Task: estimate the scalar-relativistic PBE0 result for an isolated Rb⁰–Tl⁰ atom pair (lowest electronic state found, head-on collision, by centre-of-mass energy) (remark: not checked against measurements; lacks spin-orbit coupling, which matters here).
Answer: minimum internuclear distance at a collision energy of 1 eV 2.533 Å, minimum internuclear distance at a collision energy of 3 eV 2.248 Å, minimum internuclear distance at a collision energy of 10 eV 1.894 Å, minimum internuclear distance at a collision energy of 30 eV 1.569 Å and minimum internuclear distance at a collision energy of 100 eV 1.239 Å

Task: estimate the scalar-relativistic r2SCAN result for an isolated Zn⁰–Xe⁰ atom pair (lowest electronic state found, head-on collision, by centre-of-mass energy) (remark: not checked against measurements).
Answer: minimum internuclear distance at a collision energy of 1000 eV 0.648 Å and minimum internuclear distance at a collision energy of 3000 eV 0.4618 Å